Calculated properties

Q: What does DFT (PBEsol) give for LaRhCuZn in R3m?
A: The V/N is 18.9 Å3/atom.

Q: What does r2SCAN meta-GGA give for Al2Ga5N7 in Imm2, orthorhombic?
A: The cell parameter a is 3.154 angstrom, the b-axis length is 22.09 angstrom and the cell length c is 4.460 angstrom.

Q: What does mBEEF give for the (100) Sn2BaGe2 surface in I4/mmm, tetragonal (9.8 Å thick layer) (remark: doubtful)?
A: The density of states within about 0.2 eV of the Fermi energy is 0.439 states/eV per atom.

Task: estimate the HSE06 hybrid DFT result for a substitutional Sb impurity at the S site (SbS) (4-fold site) in AgBS2 in R3c, rhombohedral (1 in every 12 substituted) (remark: doubtful: it includes the strain energy of another functional's geometry).
Answer: substitution energy 2.68 eV

Q: What does MEAM (force field) give for Co2FeMn in I-4m2, tetragonal?
A: The second-order elastic constant C44 is 91.59 GPa and the Poisson's ratio (Hill) is 0.347.

Q: What does DFT (PBEsol) give for Cd2Ag3CuSi2Te8 in C2, monoclinic (remark: doubtful: the gap is so narrow that the bands may be inverted)?
A: The hole effective mass (harmonic mean over directions) is 0.107 m₀.

Task: estimate the DFT (PBEsol) result for the (001) Ti2TaO6 surface in P4_2/mnm, tetragonal (17.9 Å thick layer).
Answer: ionisation energy 3.83 eV

Q: What does HSE12s give for the (11-20) Zn2BaSb2 surface in P-3m1, trigonal (9.1 Å thick layer) (remark: doubtful: this k-mesh is coarse for a metal)?
A: The E_vac − E_CBM is 2.65 eV.